First-principles data

formula & case & functional & remark & bond distance R(O–Hf) [angstrom] & O(surface)-Hf(adsorbate) bond distance [angstrom] & acceptor···H separation in the H bond accepted from O–H [angstrom] \\
\hline
hydroxylated ($\bar{1}$11) surface of monoclinic HfO$_2$ with 2.3 terminal and 2.3 bridging OH groups per nm² & surface O atom (bonded to Hf, and to Hf of the adsorbate; accepting an H bond from O; 0.1 Å above the adsorbate-free surface's top heavy atom) beside the adsorbed product of the step O-H* + Hf(MeCp)2Me(OMe) → O-Hf(MeCp)2(OMe)* + CH4, coverage 0.76 per nm² & r2SCAN+rVV10 & the product may have lower forms & 2.03 & 1.93 & 2.05 \\